{"compound": "CdZn2O3", "space_group": "I-4m2, tetragonal", "system": "+1.5% (001) biaxial strain", "method": "GGA-PBEsol", "lowest zone-center optical phonon frequency (negative if imaginary) [1/cm]": 75.78}
{"compound": "AlBN2", "space_group": "R3m, rhombohedral", "system": "+0.5% (0001) biaxial strain", "method": "GGA-PBE", "lowest zone-center optical phonon frequency (negative if imaginary) [1/cm]": 304.2}